Task: estimate the DFT-r2SCAN result for Mg4Zn7Al10 (space group P-3).
Answer: density 4.00 g/cm³, energy above competing phases 44 meV/atom, cohesive energy 2.57 eV/atom and states at Fermi level 0.35 per eV per atom

Q: What does r2SCAN+rVV10 give for orthorhombic KBa4Sb3 (potassium barium antimonide) (space group Pnma)?
A: The volume is 41.6 Å³/atom.